Computed values

* HF-mediated Si–N bond breaking with H3O⁺ participation in the Si(NH2)3-NHSi(OH)3 cluster model of SiN_x in aqueous media, 3 further explicit waters, etchant at 1 mol/L, its parts already together, associative path: LC-ωPBE-D3(BJ)/SMD//B3LYP-D4 (remark: this method missed its lab check) Gibbs energy change from the isolated reactants to the fifth transition state (H transfer) at 25 °C -126.5 kJ/mol, Gibbs free energy of the fifth intermediate (adduct) relative to the separated reactants at 25 °C -150.2 kJ/mol, free energy of the sixth intermediate, an adduct, with respect to the isolated reactants at 25 °C -135.4 kJ/mol, Gibbs energy of the seventh transition state relative to the separated reactants, Si-N breaks, 25 °C -104.1 kJ/mol